Calculated properties

[a mean-field microkinetic model on RPBE//rev-vdW-DF2 (worse than guessing on published processes)] thermal atomic layer deposition of Rh on Rh(211) using (MeCp)Rh(chd) followed by O₃, doses: 10 Pa for 2 s then 100 Pa for 10 s, with 5 s purges, chd: 1,3-cyclohexadiene (remark: this model missed its lab check; every site acts as a step edge in the model; the precursor already loosens a ligand as it lands; the model has no sink for the precursor's carbon, so any that stays limits growth; crowding rests on a rough rule; saturation is unsure, as dense layers rebuild the surface; etching; that may be false, as this functional puts deposition too far uphill; the outcome rests on a by-product's vapour pressure, which is very unsure; etching may be this functional's error): net Rh growth per cycle (400 °C) = -2.0 atoms/nm²